Calculated properties

crystal, system, functional, remark, Maxwellian electron-impact ionization rate coefficient at T_e = 2 eV [m³/s], Maxwellian electron-impact ionization rate coefficient at T_e = 3 eV [m³/s], Maxwellian electron-impact ionization rate coefficient at T_e = 5 eV [m³/s], Maxwellian electron-impact ionization rate coefficient at T_e = 10 eV [m³/s]
gaseous GaCl2, name: gallium dichloride, binary-encounter-Bethe (BEB) theory on Hartree-Fock orbitals with an ωB97M-V threshold, not checked against measurements, 2e-16, 1.8e-15, 1.2e-14, 6.5e-14